cubic indium oxide, As substituting for O (As_{O}), spin state with total moment 0 μB for defect charge +5 and 1 μB for defect charge +4, metastable form of the defect at charge +5; HISS (remark: it has rearranged away from the named sites; one charge is never the lowest (negative U); an unsure charge correction; one vibration describes it poorly; from an extrapolated curve; such values missed their lab check); Huang Rhys factor (charge +4, from the geometry of charge +5) 95
silicon, C on a lattice site next to the Na interstitial (C_{Si}–Naᵢ), μ_tot(q = +1) = 0 μB, μ_tot(q = 0) = 1 μB; DD-r2SCAN (remark: a lower electronic state was found; one charge is never the lowest (negative U); the pair isn't bound at some charges; one vibration describes it poorly; from an extrapolated curve; such values missed their lab check); Huang Rhys factor (charge 0, from the geometry of charge +1) 28
ZnTe (F-43m), interstitial H, net spin 1 μB at charge 0 and 0 μB at charge -1; r2SCAN (remark: one charge is never the lowest (negative U); one vibration describes it poorly; from an extrapolated curve; such values missed their lab check); Huang Rhys factor (charge 0, from the geometry of charge -1) 58
quartz (silica) (P3₂21), N substituting for O next to the Li interstitial (N_{O}–Liᵢ), spin state with total moment 1 μB for defect charge -1 and 0 μB for defect charge -2, metastable form of the defect at charge -1; r2SCAN (remark: one charge is never the lowest (negative U); the pair isn't bound at some charges; one vibration describes it poorly; such values missed their lab check); Huang Rhys factor (charge -1, from the geometry of charge -2) 32; effective phonon energy (charge -1, along the -1/-2 configuration coordinate) 62 meV; effective phonon energy (charge -2, along the -1/-2 configuration coordinate) 38 meV; emission width at 0 K (hole capture at charge -2) 0.59 eV